{"compound": "1 µm of GaIn3P4, doped to 3e16 cm⁻³", "method": "GGA-PBEsol", "energy relative to the constituent binaries [meV per atom]": 16.0}
{"compound": "10-micron film of 2H BP doped to a level of 2 x 10^15 per cm³", "method": "GGA-PBEsol", "energy relative to the constituent binaries [meV per atom]": 7.2}
{"compound": "GaIn3Sb4 system at a strain level of −1 percent", "method": "GGA-PBEsol", "energy relative to the constituent binaries [meV per atom]": 10.3}
{"compound": "10 µm of 2H-GaN, doped to 7e15 cm⁻³", "method": "GGA-PBEsol", "energy relative to the constituent binaries [meV per atom]": 0.0}
{"compound": "20 µm, 2×10¹⁵ cm⁻³ doped 3C-AlGa3N4 drift region", "method": "GGA-PBEsol", "energy relative to the constituent binaries [meV per atom]": 11.9}
{"compound": "2 × 10¹⁶ cm⁻³ doped, 0.8 µm thick In4AsP3 layer", "method": "GGA-PBEsol", "energy relative to the constituent binaries [meV per atom]": 4.5}
{"compound": "GaIn3As4 system at a strain level of +1.3 percent", "method": "GGA-PBEsol", "energy relative to the constituent binaries [meV per atom]": 13.2}
{"compound": "10 µm, 2×10¹⁵ cm⁻³ doped 3C-BN drift region", "method": "GGA-PBEsol", "energy relative to the constituent binaries [meV per atom]": 0.0}